crystal	space group	functional	remark	ratio of bulk to shear moduli (K/G)	P-wave velocity V_P [km s⁻¹]	transverse wave speed c_T [km s⁻¹]	average speed of sound [km s⁻¹]	θ_D [K]	κ_L,min [W/m·K]
LaB2O4Cl	#2	DFT-r2SCAN	-	2.14	5.66	3.04	3.39	423	1.1
La4IrPt2	#12	DFT-r2SCAN	metallic, and in good metals electrons carry most of the heat	2.72	2.61	1.30	1.45	139	0.30